Calculated properties

Formula  Space group  Case  Method  Remark  Result
Hf2SrN3  C2/m  Cl incorporated on the N sublattice (4-fold site), 1 out of 15  HSE06 hybrid DFT  -  near-Fermi-level density of states (DOS, window half-width ≈ 0.4 eV) 0.195 states/eV per atom
InY3S  Cmcm  -  DFT-LDA  -  near-Fermi-level density of states (DOS, window half-width ≈ 0.4 eV) 0.786 states/eV per atom
GaTa2C MAX phase  P63/mmc  P incorporated on the C sublattice, 1 out of 8  optB88-vdW  -  near-Fermi-level density of states (DOS, window half-width ≈ 0.4 eV) 0.417 states/eV per atom
TaW3S4Se4  Pm  -  HSE06+D3(BJ)  -  near-Fermi-level density of states (DOS, window half-width ≈ 0.4 eV) 0.204 states/eV per atom
Ga2Pd5YLa  P4/mmm  -  DFT (PBEsol)  -  near-Fermi-level density of states (DOS, window half-width ≈ 0.4 eV) 0.508 states/eV per atom
V4ZrHf  F-43m  neutral Zr-on-vanadium antisite defect, simulation box of 24 atoms  HSEsol  -  near-Fermi-level density of states (DOS, window half-width ≈ 0.4 eV) 1.375 states/eV per atom
Cu2Pd7  C2/m  -  r2SCAN meta-GGA  -  near-Fermi-level density of states (DOS, window half-width ≈ 0.4 eV) 1.210 states/eV per atom; GH 50.64 GPa; E_Hill 138.9 GPa; Hill-averaged Poisson ratio 0.371; polycrystalline P-wave velocity 4.676 km/s; polycrystalline shear wave velocity 2.115 km/s
Y5As3  P63/mcm  Hf incorporated on the Y sublattice (15-fold site), 1 out of 20  BLYP  -  near-Fermi-level density of states (DOS, window half-width ≈ 0.4 eV) 0.703 states/eV per atom
SnCuNi2  Pmmm  -  DFT-LDA  -  near-Fermi-level density of states (DOS, window half-width ≈ 0.4 eV) 0.574 states/eV per atom
orthorhombic copper germanium selenide  Imm2  Bi incorporated on the Cu sublattice, 1 out of 10  HSE12  doubtful: the average over energy may be far from the value at the Fermi level itself, and can even change the other way  near-Fermi-level density of states (DOS, window half-width ≈ 0.4 eV) 0.013 states/eV per atom
Pt2Rh4Sc2B  I4/mmm  -  r2SCAN meta-GGA  -  near-Fermi-level density of states (DOS, window half-width ≈ 0.4 eV) 0.625 states/eV per atom
UOS  P4/nmm  -  PBEsol+U  doubtful  near-Fermi-level density of states (DOS, window half-width ≈ 0.4 eV) 0.026 states/eV per atom; spin polarisation near the Fermi level 47.88 %